Computed values

## triclinic AlPSeTe<sub>3</sub> (No. 1)
r²SCAN results
hole effective mass (harmonic mean over directions): 0.635 m0

## hexagonal Ni<sub>3</sub>Ta<sub>4</sub> (No. 191)
SCAN results
remark: doubtful: it includes the strain energy of another functional's geometry
formation enthalpy: -0.21 eV atom⁻¹

## monoclinic CsH<sub>4</sub>N<sub>2</sub>Rb (No. 6), biaxial ε<sub>∥</sub> = +3%, (001) plane
GGA-PBEsol results
remark: without LO-TO splitting
ω<sub>max</sub>(Γ): 3360 cm-1

## MgCuP (P63mc)
GGA-PBEsol results
Debye characteristic temperature from elastic data: 427.5 K